First-principles data

a-InGaZnO (In:Ga:Zn = 1:3:2), O atom (bonded to 2 Ga and 2 Zn at 1.82 to 2.41 Å), defect-free, quenched sample 2
functional: LAK on r²SCAN geometries
remark: such values missed their lab check; a learned potential made the glass
C_Q (e²qQ/h) of ¹⁷O: -3.75 MHz

cubic ceria (111) [Fm-3m, #225], fluorite-type structure, 15.7 Å slab, relaxed in the 1×1 cell, cut between atomic planes 1.57 Å apart, with O outermost on both sides, for the Ce atom 0.76 Å below the outermost atom
functional: r2SCAN
z − z_bulk (z along the outward surface normal): -0.02 Å
lateral displacement relative to the bulk-terminated position: 0.00 Å
q_Bader: 2.37 e
minimum Ce-O distance: 2.317 Å

BH3 adsorbed on H-terminated Si(111), with one H on each top Si atom, coverage 0.87 per nm², intact
functional: RPBE-D3//r²SCAN+rVV10
remark: not checked against measurements; counts from the monomer, though the vapour can be largely dimers
E_ads (negative for stable adsorption): -0.76 eV

non-crystalline In-Ga oxide of metal composition In:Ga = 1:1, In atom (bonded to 5 O; 3.71 Å from the defect) at an O vacancy (charge +2; the missing O was bonded to 2 In and 1 Ga; nearest metals In at 2.2 Å, In at 2.4 Å, Ga at 2.8 Å, Ga at 3.1 Å and Ga at 3.4 Å)
functional: HSE06 on r²SCAN geometries
remark: such values missed their lab check, which had only other elements; a learned potential made the glass; includes a lasting rearrangement of the glass
C_Q(¹¹⁵In): -195 MHz

Mo(CO)3 adsorbed on the Si-terminated (10-11) surface of hexagonal MoSi2
functional: rev-vdW-DF2
remark: this method missed its lab check
formation energy (reference phases: Mo(s), CH4(g), H2O(g), H2(g)): 3.91 eV

alpha-quartz silica, hydrogen interstitial defect (H_i), net spin 0 μB at charge +1 and 1 μB at charge 0
functional: HISS
remark: one charge is never the lowest (negative U)
mass-weighted atomic displacement between the relaxed +1 and 0 charge states: 4.50 amu^½ Å
maximum atomic displacement between charge states +1 and 0: 1.55 Å

a-InGaZnO (In:Ga:Zn = 5:1:3), O atom (bonded to 1 In, 2 Ga and 1 Zn at 1.83 to 2.32 Å), defect-free, quenched sample 1
functional: r²SCAN with semicore states
remark: such values missed their lab check; a learned potential made the glass
C_Q (e²qQ/h) of ¹⁷O: 2.99 MHz

reaction IrCp(CO)2(g) + 23/4 O2(g) → Ir(s) + 5 CO2(g) + 2 CO(g) + H2(g) + 3/2 H2O(g)
functional: r²SCAN+rVV10//rev-vdW-DF2
remark: this method missed its lab check, putting depositions too far uphill
E_elec(products) − E_elec(reactants): -22.42 eV
ΔG_rxn (200 °C, each gas at 1 bar): -24.12 eV
ΔG_rxn (300 °C, each gas at 1 bar): -24.45 eV
ΔG_rxn (400 °C, each gas at 1 bar): -24.79 eV

polar orthorhombic Pca2_1 phase of HfO2 with 12.5% of its cations replaced by Y plane by plane in adjacent planes normal to its a axis and 3.12% of its O sites vacant for charge compensation, stress-free, Hf28Y4O62 cell, uniform polarization reversal with the polar and spacer layers swapping roles
functional: LDA
remark: the same calculation in r2SCAN+rVV10 missed its lab check; real films switch at far lower fields
intrinsic coercive field for forward switching, from the steepest slope of the energy path: 8.3 MV/cm
ideal coercive field from the steepest point of the switching energy profile, backward: 7.0 MV/cm

gaseous SiBr2I, name: dibromoiodosilyl radical
functional: B2GP-PLYP-D3(BJ)//ωB97X-D3(BJ)
adiabatic ionisation potential (AIP): 7.42 eV

gaseous MoO2I, name: iododioxomolybdenum
functional: ωB97M-V without VV10//ωB97X-D3(BJ)
remark: not checked against measurements
isotropic static electronic polarizability: 11.8 Å³

bulk wurtzite Zn0.67Mg0.33O, ordered alloy with zigzag chains of the rarer cation, stress-free
functional: PBEsol on r²SCAN+rVV10 geometries
remark: not checked against measurements
optical permittivity normal to (0001): 4.1